{"compound": "Rh2Ge3Te3", "space_group": "R-3", "method": "r2SCAN+rVV10", "E_f [eV atom⁻¹]": -0.43}